{"compound": "PtLaGe(101) slab", "space_group": "I4_1md", "method": "DFT-PBEsol", "surface energy [J/m2]": 1.26}
{"compound": "TiO5S(101) slab", "space_group": "P4/n", "method": "r2SCAN+U", "surface energy [J/m2]": 0.55}